Calculated properties

According to r²SCAN+U, the copper titanium tantalum oxide Cu3Ti2Ta2O12 in C2/m, monoclinic has a size of the Ta NMR quadrupolar coupling CQ of 560 MHz and a highest zero-field quadrupole resonance frequency of the Ta nuclei of 108 MHz.
According to r2SCAN meta-GGA, intermetallic Mg2Pd8Bi in Immm, orthorhombic has a spectral reflectance R(λ) at 450 nm of 53 %, a spectral reflectance R(λ) at 550 nm of 58 %, a spectral reflectance R(λ) at 633 nm of 61 % and a spectral reflectance R(λ) at 650 nm of 62 %.